[DFT (r2SCAN)] In4Al2P3As3 [R3, rhombohedral], Al-site Hg (Hg_{Al}) (site 2 of 2), 1/4 substitution: lattice constant a = 7.153 Å, lattice constant c = 20.69 Å, mean distance from the doped site to its 4 nearest neighbours = 2.596 Å, change in volume per atom = 1.532 %
[MS0] zircon-type scandium orthovanadate, O-site Ge (Ge_{O}), 1/24 substitution (remark: doubtful: it includes the strain energy of another functional's geometry): substitution energy = 6.82 eV
[hybrid DFT (HSE06)] h-ditungsten trinitride, N-site C (C_{N}) (3-fold site), 1/24 substitution (remark: doubtful: it includes the strain energy of another functional's geometry): substitution energy = 2.25 eV
[r2SCAN+rVV10] sodium bismuth zirconium oxide (NaBiZr2O6) [R3, rhombohedral], Bi-site Pb (Pb_{Bi}), 1/4 substitution: substitution energy = 1.16 eV
[DFT (PBEsol)] lanthanum gold arsenide (La3Au2As4) [C2/m, monoclinic], (010)-oriented surface, 8.4 Å slab: work function = 3.95 eV
[DFT (PBEsol)] U-Cu-Ga compound UCuGa [P63/mmc, hexagonal], (11-20)-oriented surface, 9.1 Å slab: surface energy = 1.61 J/m2
[HISS] Rh-Cu-Al compound RhCu5Al6 [Cmmm, orthorhombic], (010)-oriented surface, 6.3 Å slab (remark: doubtful: it includes the strain energy of another functional's geometry): surface energy = 1.23 J/m2
[DFT (PBEsol)] V-Al compound V4Al5 [I4/mmm, tetragonal], vanadium-site Nb (Nb_{V}), 1/12 substitution: density of states within about 0.4 eV of the Fermi level = 0.717 states/eV per atom
[PET-OMat-S (machine-learned potential)] Pd-Pt-Au-Ag compound Pd2PtAu7Ag [Cm, monoclinic]: volume = 17.1 Å³/atom
[vdW-DF2] RuCo3Ge3Si [R3, rhombohedral], neutral Ge on the Ru site (Ge_{Ru}), relative to the pure elements, supercell of 32 atoms (remark: doubtful: it includes the strain energy of another functional's geometry): formation energy = 3.69 eV
[DFT (PBEsol)] Si4GeSn3 [P3m1, trigonal], neutral Ge on the Si site (Ge_{Si}) (site 2 of 4), relative to the pure elements, supercell of 32 atoms: formation energy = -0.12 eV
[DFT (PBEsol)] Ni-Cu-Al compound NiCu3Al2 [P3m1, trigonal], Ni-site Pt (Pt_{Ni}) (next to 6 Cu and 6 Ni), dopant: Pt, 16.7%: density of states within about 0.4 eV of the Fermi level = 0.484 states/eV per atom, spin polarisation near the Fermi level = -3.09 %
[MACE-MPA-0 (machine-learned potential)] Ti-Cu-Al compound Ti2CuAl3 [P3m1, trigonal], neutral Al-site vacancy (V_{Al}) (site 2 of 3), relative to the pure elements, supercell of 24 atoms: formation energy = 1.57 eV
[DFT (PBEsol)] rhombohedral Sb [R-3m], Pd substituting for Sb, 1 in 32: substitution energy = 0.05 eV
[DFT (PBEsol)] calcium ruthenium arsenide (CaRu2As2) [I4/mmm, tetragonal]: volume = 17.7 Å³/atom
[DFT (r2SCAN)] dititanium trioxide (Ti2O3) [Immm, orthorhombic]: lattice constant a = 2.961 Å, lattice constant b = 3.946 Å, lattice constant c = 8.991 Å
[WC] LiSbF6 [R-3], Hg substituting for Li, 1 in 4 (remark: doubtful): net spin moment of the cell = 0.000 μB, largest spin moment on one atom = 0.000 μB
[DFT (r2SCAN)] Ti4C2PSe [P-6m2], neutral P-on-Se antisite, 32-atom cell: mean outward shift of the defect site's first shell of neighbours = -0.054 Å, largest shift of a host atom = 0.054 Å
[DFT (PBEsol)] In-Ga-Bi compound In6GaBi2, (001)-oriented film, thickness t ≈ 8 Å (ordered-cell indices), Hg substitution at the outermost In sites: mean distance to the nearest neighbour = 3.088 Å, height between the outermost atoms = 5.053 Å, distance from a replaced site to the nearest atom of the rest of the film = 3.089 Å
[DFT (r2SCAN)] Pd4Au2Ag [P1], neutral H interstitial, 28-atom cell, from the pure elements: formation energy = -0.13 eV
[DFT (LDA)] chromium tin sulfide (Cr4SnS8) [F-43m, cubic], (110)-oriented surface, 10.6 Å slab: density of states within about 0.2 eV of the Fermi level = 0.425 states/eV per atom, spin polarisation near the Fermi level = 87.52 %, largest spin moment on one atom = 2.917 μB
[PET-OMat-S (machine-learned potential)] Ca3Pt8In [Cm], Sc substituting for Ca (next to 4 Ca and 12 Pt), 1 in 9: substitution energy = 0.23 eV
[HISS] Ca4Zn3In [I4/mmm] (remark: doubtful): density of states within about 0.4 eV of the Fermi level = 0.501 states/eV per atom
[HISS] Ta-Pd compound TaPd2 [Immm, orthorhombic]: density of states within about 0.4 eV of the Fermi level = 0.449 states/eV per atom
[PET-MAD-S 1.6+D3(BJ) (machine-learned potential)] lithium calcium bromide (Li2CaBr4) [C2/m, monoclinic]: formation energy = -2.15 eV/atom
[r2SCAN+SOC] Zr-Ta-Nb compound ZrTa2Nb3 [P4/mmm, tetragonal], neutral Zr-site vacancy (V_{Zr}), relative to the pure elements, supercell of 24 atoms (remark: doubtful: it includes the strain energy of another functional's geometry): formation energy = 3.12 eV
[HSE06+D3(BJ)] Ta2BSe2 [R-3m, rhombohedral], ultrathin sheet, layer count 1 (remark: doubtful: it includes the strain energy of another functional's geometry): formation energy = -0.81 eV/atom
[PET-OMAD-S+D3(BJ) (machine-learned potential)] potassium tantalum oxide (KTaO3) [R-3, rhombohedral], (11-20)-oriented surface, 10.9 Å slab: surface energy = 0.88 J/m2
[DFT (r2SCAN)] Sr-Mg-Au-Ga compound SrMgAu2Ga2 [P-3m1, trigonal]: lattice constant a = 4.451 Å, lattice constant c = 7.495 Å, density = 8.332 g/cm³, mean distance to the nearest neighbour = 2.772 Å, shortest distance between two atoms = 2.571 Å
[r2SCAN+D3(BJ)-ATM] eulytite-type bismuth orthogermanate, Ge-site Ag (Ag_{Ge}), 1/6 substitution: theoretical widest gap near the Fermi level = 2.736 eV, theoretical gap between filled and empty levels = 0.000 eV [experiment: undoped Bi4Ge3O12 (eulytite, I-43d): band gap = 4.1 eV (298 K, approximate value)]
[GFN1-xTB (tight binding)] ScZr4Se8 [R-3m], neutral Zr vacancy (site 1 of 2), 26-atom cell (remark: doubtful: it relaxed to a cell whose proportions differ from the given one's by over 8%): density of states within about 0.4 eV of the Fermi level = 2.079 states/eV per atom
[r2SCAN+rVV10] Hf-Zr-Co compound Hf5ZrCo2 [Cm, monoclinic]: density of states within about 0.4 eV of the Fermi level = 1.111 states/eV per atom, energy of mixing from Zr3Co and Hf3Co in the Cmcm structure = 2.764 meV/atom